Task: estimate the TASK result for La3Ru2Cu4(1 1 0) in C2/m (7.8 Å film).
Answer: computed electronic band gap 0.00 eV

Task: estimate the AM05 result for a neutral titanium vacancy (site 1 of 2) in Ti3NbPt12 in P4/mmm (32-atom cell).
Answer: near-Fermi-level density of states (DOS, window half-width ≈ 0.4 eV) 0.533 states/eV per atom